DFT results

formula & space group & system & functional & remark & result \\
\hline
B-Nb2O5 & C2/c & Sr_Nb & HSE06 & a charge may not be stable & luminescence band width at 300 K for capture of an electron by the defect with charge 0 0.82 eV \\
acid hydrolysis of the Al–O bond in the Al2O3 cluster model AlF2(H2O)-OAl(OH)2(H2O) by aqueous H3O⁺ & - & reactants plus 3 explicit H2O, etchant conc. 1 M, hydrolysis route & LC-ωPBE-D3(BJ)/SMD//B3LYP-D4 & this method missed its lab check; the change with temperature is unreliable; the metal has fewer neighbors than in many solids, so may react far more easily than its film; the metal may hold too few waters; ωB97M-V's barriers on metals are below measured ones; forms with a further bridge, which can be much lower, were left out & base-10 logarithm of the per-bond Eyring rate in s⁻¹ at 80 °C and an etchant concentration of 1 mol L⁻¹ 7.2; base-10 logarithm of the per-bond Eyring rate in s⁻¹ at 160 °C and an etchant concentration of 1 mol L⁻¹ 8.3 \\
bare WC(0001), ending in W & - & ordered monolayer of the thiol C8H18S (R-SH → RS* + ½ H2, R = octyl) & BEEF-vdW on rev-vdW-DF2 geometries & not checked against measurements; a small difference, which magnifies errors & differential reaction energy per molecule from 3.90 to 4.55 molecules/nm² (negative = favorable) -1.8 eV; differential reaction energy per molecule from 4.55 to 5.47 molecules/nm² (negative = favorable) -0.3 eV \\
In-Ga-Zn oxide (amorphous, 2:1:2 metal atomic ratio) & - & O atom (bonded to 2 Ga and 1 Zn at 1.80 to 2.00 Å), quenched sample no. 6, free of defects & r2SCAN with semicore states & such values missed their lab check; a learned potential made the glass & ¹⁷O quadrupolar coupling constant C_Q 6.81 MHz \\